First-principles data

RPBE//rev-vdW-DF2 predicts that C2H2* dissociation to CHC* + H* at the (111) surface of rhodium has a forward activation barrier from the adsorbed reactant of 1.09 eV and a transition-state energy relative to the gas-phase reactant of -1.00 eV.

ωB97M-V//r2SCAN+rVV10 gives the reaction P2(g) → P2* (adsorption of a growth species) on clean GaAs(001)-β2(2×4) (2.55 nm² cell) (remark: not checked against measurements) an adsorption energy E_ad (more negative means stronger binding) of -0.88 eV.

one-shot HSE06 on r2SCAN+rVV10 orbitals and geometries predicts that a free-standing (111) film of 5 cation layers cut from monoclinic (P21/c) ZrO2 (2×1 cell, bare) (remark: not checked against measurements; the k-mesh can miss a band edge) has an average bulk-based EA of the two surfaces of 2.62 eV.

HSE predicts that ruthenium at the hafnium position in m-HfO2 (charge -3, spin 1/2, about C1 symmetry, nucleus: O with 3 Hf at 2.05 to 2.15 Å, 3.11 Å from the atom with the most spin) (remark: this charge is never the stable one) has a p-orbital spin population in the atom's PAW sphere of 0.012 electrons.

HISS predicts that an O vacancy near the interface of amorphous HfO2 on amorphous SiO2 (0.3 Å into the amorphous HfO2 from interface 1, at a site bonded to 1 Hf + 1 Si) (remark: one site in one model; a lower structure may be missing; the same calculation in HSE06 missed its lab check) has a (+2/0) charge transition level above the a-HfO2 VBM of 3.73 eV.

GGA-PBEsol gives the band of the bend of GeH bonded to Ge and two Si (4 modes per cell) on Si0.5Ge0.5(100), with OH on each dimer's Si and H on its Ge, on alternate sides of the row (1.2 nm² cell) (remark: one random arrangement of the alloy) an intensity-weighted band center in the harmonic approximation of 537 1/cm.

GGA-PBEsol predicts that SrSn4 in Cmcm (r2SCAN structure, axes a < c < b) has a ρ₀λ product along a (constant mean free path approximation) of 11.0 ×10⁻¹⁶ Ω m², a ρλ along the b axis at constant λ of 16.4 ×10⁻¹⁶ Ω m², a product of bulk resistivity and electron mean free path for current along c, with constant mean free path of 16.5 ×10⁻¹⁶ Ω m² and a ρλ product (constant mean free path, from the direction-averaged conductivity) of 14.1 ×10⁻¹⁶ Ω m².

optB88-vdW on rev-vdW-DF2 geometries gives an ordered monolayer of the carboxylic acid C3H6O2 (R-COOH → RCOO* + ½ H2, R = ethyl) on clean Cu(111) (remark: this kind of calculation missed its lab check) a packing density with the lowest energy per molecule among 3.64, 4.55 and 5.21 of 4.55 molecules/nm².